First-principles data

Compound; Space group; Case; Method; Remark; Result
wurtzite AlN co-doped with Sr (12.5% of cation sites) and Si (12.5% of cation sites); -; stress-free, one quasi-random Al36Sr6Si6N48 cell, single domain; r²SCAN+rVV10; this method missed its lab check; "piezoelectric constant d33 4.5 pm/V; piezoelectric constant d31 -2.0 pm/V; piezoelectric constant d15 -4.0 pm/V; piezoelectric constant d33,f of a clamped film (along c) 3.26 pm/V"
Si(111) surface with all other sites capped by H; -; band of the bend of SiH bonded to three Si (2 modes per cell) at the reacting site after the step SiH4(g) → SiH3* + H* (at two neighbouring top atoms (bare Si and bare Si)), 1.2 nm² cell; r²SCAN+rVV10; the product may have lower forms; "harmonic wavenumber (intensity-weighted mean) 629 cm-1; harmonic wavenumber with D in place of H 469 cm-1"
Pca2₁ HfO2 with 6.25% Ti on the cation sites; -; (111) film at 0% biaxial strain, one quasi-random Hf30Ti2O64 cell, lowest unconstrained path found for polarization reversal in 32 formula units; HSE06 on r²SCAN+rVV10 geometries; not checked against measurements; switching barrier 50.1 meV per formula unit
La-doped wurtzite AlN with La on 16.7% of cation sites; -; (0001) film at +3% biaxial strain, one quasi-random Al40La8N48 cell, single domain; PBEsol; the same calculation in r2SCAN+rVV10 missed its lab check; piezoelectric constant d33,f of a clamped film (along its normal) 7.96 pm/V
adatom of Cl on free-standing puckered monolayer SnSe; -; -; HSE06; such sites, shapes and spins missed their lab check; "net spin moment (charge +1) 0.0 μB; distance from the Cl atom to its nearest neighbour, Sn (charge +1) 2.33 Å; height of the Cl atom above the sheet's outer atomic plane (charge +1) 1.86 Å; Bader charge of the Cl atom (charge +1) -0.56 e; net spin moment (charge 0) 1 μB; distance from the Cl atom to its nearest neighbour, Sn (charge 0) 2.44 Å"
a-Al2O3 with an areal fluorine density of 7.2×10¹⁴ cm⁻²; -; reaction Al* + F* + SiH4(g) → AlH* + SiH3F(g) at a top Al atom (originally bonded to 2 O and 2 F), 1.11 nm² cell; HSE06-D3(BJ)//r²SCAN+rVV10; "not checked against measurements; one patch of a glass that a learned potential made; the surface is metastable, as it has a lower form"; reaction energy of the ligand's uptake 0.63 eV
β-Si3N4; P63/m; V(N)–P(Si), charge -1, spin 1/2, on the N site with 3 Si at a mean 1.74 Å, about C1 symmetry, nucleus: Si with 3 N at 1.80 to 1.81 Å, 2.69 Å from the atom with the most spin; HSE06; this charge is never the stable one; "net spin on the atom (in its Voronoi cell) 0.200 electrons; net s spin on the atom (in its PAW sphere) 0.045 electrons; net p spin on the atom (in its PAW sphere) 0.052 electrons; net d spin on the atom (in its PAW sphere) 0.010 electrons"
dissociation of HfOBr2 into HfBr2 and O in the gas phase; -; -; r²SCAN-D4//ωB97X-D3(BJ); not checked against measurements; bond dissociation energy at 0 K 7.51 eV
HfMo2; Fd-3m; r2SCAN structure; r²SCAN + SOC + Boltzmann transport with a constant relaxation time; the same calculation in r2SCAN missed its lab check on Hall coefficients for a constant mean free path; ordinary weak-field Hall coefficient at 295 K (negative if electron-like) 1.04 ×10⁻¹⁰ m³/C
ZnInGaO4; No. 160; Er-for-In substitution, ordered supercell, charge state 0, isotropic average; PBEsol (partly with r²SCAN force constants) + T-matrix and Boltzmann transport; "the same calculation in r2SCAN missed its lab check; the real, disordered material conducts heat much less well"; "lattice thermal conductivity at 300 K (1e17 defects/cm³) 23.2 W/(m K); lattice thermal conductivity at 300 K (1e18 defects/cm³) 23.2 W/(m K); lattice thermal conductivity at 300 K (1e19 defects/cm³) 22.9 W/(m K); lattice thermal conductivity at 300 K (1e20 defects/cm³) 21.0 W/(m K); lattice thermal conductivity at 300 K (1e21 defects/cm³) 15.2 W/(m K)"
chlorinated monoclinic HfO2(-111), with 9.2 Cl per nm²; -; reaction HfBr2* + Cl* + HBr(g) → HfBr3* + HCl(g) at a top Hf atom (originally bonded to 4 O and 3 Cl), 1.31 nm² cell; RPBE//r²SCAN+rVV10; "not checked against measurements; includes the strain of a crowded layer; may include a rearrangement of the surface"; reaction energy of the ligand's uptake 0.06 eV
gaseous MoClBr2⁺; -; triplet, cation of: dibromochloromolybdenum; ωB97X-D3(BJ); -; "lowest Hirshfeld spin population on one Br atom 0.03; highest Hirshfeld spin population on one Br atom 0.15"
the aqueous conversion of [Cu(C2H3O2)(OH)(H2O)3] (square pyramidal, doublet, ligand bound by 1 carboxyl O) to [Cu(C2H3O2)(OH)(H2O)2] (square pyramidal, doublet, ligand bound by 2 carboxyl O); -; "balanced by liquid water; ligand, in any protonation state: acetate"; ωB97M-V/SMD//B3LYP-D4 with no outer waters; not checked against measurements; standard Gibbs energy change at 25 °C 0.8 kJ/mol
gaseous ZnC10H20N2S4 in the saturated vapor over solid Zn2(S2CNEt2)4; -; molecular crystal, space group P21/c, 2 formula units per primitive cell; rev-vdW-DF2; "this method missed its lab check on differences between like compounds; melting and decomposition are ignored; this method overstates metal-organics' vapor pressures, on average over tenfold; this functional's sublimation energies depend on the pseudopotentials"; mole fraction (at the temperature where the vapor pressure is 1 Torr) 1
monoclinic HfO2(001) between TaN(001) electrodes; -; "Hf atom (bonded to 6 O at 2.01 to 2.30 Å; 3.1 Å into the monoclinic HfO2(001) from the electrode's outer plane) in a stack"; r²SCAN ΔSCF; "atoms' shifts narrowly missed their lab check; one small model of the interface; the stack has a lower, rebuilt form; a final state screened by an electron from the metal, up to 1 eV under the poorly screened one; the oxide's binding energies are probably too high"; difference of the Hf 4f binding energy from that of gaseous HfF4 (the solid's counted from the Fermi level, and the gas's from the vacuum level) -8.36 eV
gas-phase reaction MoHBr4 → MoBr3 + HBr; -; -; transition-state theory on ωB97M(2)//PBE0-D3(BJ); "not checked against measurements; the products need a change of spin"; "log10 of the high-pressure rate constant in s⁻¹ (200 °C) 1.8; log10 of the high-pressure rate constant in s⁻¹ (300 °C) 4.0; log10 of the high-pressure rate constant in s⁻¹ (400 °C) 5.5"
O on B's site beside Cl on N's site in free-standing monolayer h-BN; -; -; rev-vdW-DF2; "the same atoms are lower as another defect; such values missed their lab check"; "transition level above valence band (+1/0) 0.71 eV; transition level relative to the vacuum level (+1/0) -5.26 eV; transition level above valence band (0/-1) 2.37 eV; transition level relative to the vacuum level (0/-1) -3.61 eV"
half-Heusler MgCuSb; -; -; PBEsol + Boltzmann transport with electron-phonon scattering; the same calculation in r2SCAN missed its lab check on Hall coefficients for a constant mean free path; "ordinary weak-field Hall coefficient at 295 K (negative if electron-like) 10.1 ×10⁻¹⁰ m³/C; phonon-limited Hall mobility at 295 K 56 cm²/(V s)"
reaction 2 Co(iPr-dad)2(g) + 9 AlH3(N(CH3)3)(g) → Co2Al9(s) + 9 N(CH3)3(g) + 12 C2H4(g) + 8 HCN(g) + 35/2 H2(g); -; iPr-dad: 1,4-diisopropyl-1,4-diazabutadiene; RPBE//rev-vdW-DF2; this method missed its lab check, putting depositions too far uphill; "electronic reaction energy 10.20 eV; reaction free energy with each gas at 1 bar (200 °C) -17.00 eV; reaction free energy with each gas at 1 bar (300 °C) -22.02 eV; reaction free energy with each gas at 1 bar (400 °C) -27.04 eV"
unsupported 6-cation-layer (001) slab cleaved from ferroelectric o-HfO2 (Pca21); -; polar axis c, 1×2 cell, with 2 × (OH⁻ added on the positive face and H⁺ added on the negative face), doped with 1 Si for Hf per 52 Å² cell, dopants in the outermost cation layer at the polarization's positive face; r²SCAN+rVV10; not checked against measurements; "mean effective coordination number of Si 4.5; mean bond length of Si 1.725 Å; mean Bader charge of Si 3.19 e; mean change in the bond vectors far from the dopants 0.01 Å"
amorphous multicomponent oxide with In, Ga and Zn cations in a mole ratio of 2:3:1; -; "Zn atom (bonded to 5 O; 3.43 Å from the defect) at interstitial H (charge +1; as a hydroxyl; nearest metals Ga at 2.4 Å, In at 2.4 Å, Zn at 2.5 Å, Ga at 2.6 Å and Ga at 2.9 Å)"; LAK on r²SCAN geometries; "such values missed their lab check; a learned potential made the glass"; quadrupole coupling C_Q of ⁶⁷Zn 20.1 MHz
amorphous SiO2 slab with an areal density of 4.1 OH per nm²; -; etch step (*O)3Si(OH) + HF(g) + H2O(g) → (*O)3SiF + H2O(g) + H2O(g) (HF replacing OH, with H2O as the proton's relay), at a site where one Si atom starts bonded to O at 1.60, O at 1.63, O at 1.64, O at 1.64 Å, 1.45 nm² cell; r²SCAN+rVV10; "one patch of a glass that a learned potential made; one site of one small amorphous model; the surface is metastable, as it has a lower form"; "zero-point correction to the activation barrier (from the adsorbed state) 0.01 eV; zero-point correction to the transition-state energy (relative to the separated reactants) 0.22 eV; zero-point correction to the co-adsorption energy of both molecules before reaction 0.21 eV; zero-point correction to the reaction energy (from the separated reactants to the separated products) 0.02 eV"
clean (110) surface of RuAl; -; "C atom (in CH3AlCl; bonded to 3 H and Al) of reacted AlMeCl2 (split into CH3AlCl (on Ru) and Cl (on Al and Ru)), coverage 1.00 per nm²"; RPBE ΔSCF on r²SCAN+rVV10 geometries; "its lab check passed, but had no case like this; other products may be lower"; core-level C 1s binding energy (from the Fermi level, calibrated to one measured line) 283.20 eV
gas-phase reaction GeCl4 + H2O → GeCl3(OH) + HCl; -; -; ωB97M(2)//PBE0-D3(BJ); "not checked against measurements; the barrier from the reactants' complex may be much higher"; activation enthalpy at 298 K (one step, from separated reactants) 96.4 kJ/mol
bare W(110); -; "reaction Hf(NMe2)4 → Hf(NMe2)3* + NMe2* (Hf(NMe2)4 = tetrakis(dimethylamido)hafnium) at a full inhibitor layer of butanal (bound by butanal → C4H7O* + ½ H2; 4.0 per nm²), less one molecule per cell,, 1.48 nm² cell"; r²SCAN+rVV10; -; "reacting Hf-N distance at the transition state 3.06 Å; reacting N-W distance at the transition state 2.12 Å"
4H-SiC; P63mc; interstitial N, in its lowest form at each charge; r²SCAN; not checked against measurements; "lowest principal value of the elastic dipole (positive if it expands the crystal) (charge 0) 8.5 eV; middle principal value of the elastic dipole (positive if it expands the crystal) (charge 0) 8.5 eV; highest principal value of the elastic dipole (positive if it expands the crystal) (charge 0) 31.8 eV"
wurtzite CoO(0001) with 5.7 bridging OH per nm² (a model of native cobalt oxide); -; reaction aniline → NHPh* + H* (by N-H scission), 1.40 nm² cell; rev-vdW-DF2//r²SCAN+rVV10; "not checked against measurements; this method nearly closes the oxide's gap"; reaction energy (from the separated reactants to the adsorbed products) -0.93 eV
reaction TaF(NH2)(g) + e⁻ → Ta(NH2)⁺(g) + F(g) + 2e⁻; -; -; CCSD(T)//ωB97X-D3(BJ); "not checked against measurements; a ground state's spin is unsure"; thermochemical threshold energy at 0 K 13.52 eV
Pt(2,4-pentanedionate)2 surface species on (111)-oriented platinum; -; acac: acetylacetonate; rev-vdW-DF2; this method missed its lab check; "adsorption energy (negative if bound) -2.47 eV; formation energy (against Pt(s), CH4(g), H2O(g) and H2(g)) 9.79 eV"
gas-phase dissociative electron attachment e⁻ + BH(NEtMe) → BH + NEtMe⁻; -; -; PBE0-D3(BJ)//ωB97X-D3(BJ); not checked against measurements; thermochemical threshold energy at 0 K 4.36 eV
gaseous CrBr4; -; -; PBE0-D3(BJ); -; "Cr-Br distance (centre to ligand) 2.248 Å; intrinsic atomic orbital charge on the central Cr 1.07 e; Bader charge on the central Cr 1.51 e"
GaN; -; Tc substituting for Ga, net magnetization 2 μB (q = +2), 1 μB (q = +1); HISS; such values missed their lab check; "vertical emission energy if radiative (electron capture at charge +2) 1.78 eV; vertical photoionization energy (electron release from charge +1) 2.98 eV; vertical emission energy if radiative (hole capture at charge +1) 1.08 eV; vertical photoionization energy (hole release from charge +2) 2.27 eV"